First-principles data

With DFT (LDA), we obtain for WNb3S8 (space group P-6m2) (remark: doubtful) a near-Fermi-level density of states (DOS, window half-width ≈ 0.4 eV) of 0.519 states/eV per atom.
Calculations on VWMo2Si8 (space group I-4m2) with DFT-PBE (remark: doubtful: the average over energy may be far from the value at the Fermi level itself, and can even change the other way) yield a near-Fermi-level density of states (DOS, window half-width ≈ 0.4 eV) of 0.263 states/eV per atom.
With DFT-PBE, we obtain for Be12Ta (space group I4/mmm) a near-Fermi-level density of states (DOS, window half-width ≈ 0.4 eV) of 0.183 states/eV per atom, a G_VRH of 143.6 GPa, a Young's modulus E in the Hill approximation of 319.7 GPa, an elastic stiffness coefficient c11 of 378.2 GPa, an elastic stiffness coefficient c12 of -7.13 GPa and an elastic stiffness coefficient c13 of 60.58 GPa. As measured, it has a Young's modulus of 310 GPa (ceramic, 298 K).
Calculations on PtNi6CuAl8 (space group Pmmm) (-1.5% uniaxial strain along [001], other dimensions held) with DFT (LDA) yield a near-Fermi-level density of states (DOS, window half-width ≈ 0.4 eV) of 0.336 states/eV per atom, a strain energy of 1.831 meV atom⁻¹ and a uniaxial stress (tension positive) of -3.354 GPa.